First-principles data

r²SCAN ΔSCF on HSE06 geometries run on nitrided SiO2 on Si(001), Si atom (bonded to 1 F at 1.58 Å and 3 O at 1.61 Å; bonded to the added F; 5.7 Å into the amorphous SiO2 from the interface) at a Si dangling bond (backed by three O) with added F (charge 0; 5.6 Å into the amorphous SiO2 from the interface) in a stack (remark: atoms' shifts narrowly missed their lab check; one small model of the interface; the frozen core made Si's shifts 12% too large in test molecules) finished: XPS binding-energy shift of Si 2p from the same atom's defect-free value = 1.02 eV
r²SCAN ΔSCF run on Si, Sb–N complex (Sb_Si–N_Si), charge 0, atom: Si with 1 N at 1.83 Å and 3 Si at 2.34 to 2.44 Å, 1.8 Å from the defect (remark: such values missed their lab check; one k-point can split like atoms by about 0.3 eV; the frozen core may make Si's shifts 10 to 20% too large) finished: EB(Si 2p) − EB(Si 2p, perfect crystal) = 0.93 eV, initial-state contribution to the Si 2p core-level shift relative to the perfect crystal = 0.86 eV, final-state term of the Si 2p CLS (referenced to the defect-free bulk) = 0.07 eV